First-principles data

r2SCAN+rVV10 gives Ga substituting for Ge (Ga<sub>Ge</sub>) in monoclinic Ni<sub>5</sub>Al<sub>2</sub>Ge (#12) (1 out of 4) a near-Fermi-level density of states (DOS, window half-width ≈ 0.4 eV) of 0.579 states/eV per atom.
HSE06 hybrid DFT predicts that C substituting for N (C<sub>N</sub>) (site 8 of 8) in triclinic ordered TaW<sub>2.5</sub>Mo<sub>0.5</sub>N<sub>4</sub> (#1) (1 out of 16) (remark: doubtful: the cell isn't fully relaxed) has a near-Fermi-level density of states (DOS, window half-width ≈ 0.4 eV) of 0.263 states/eV per atom.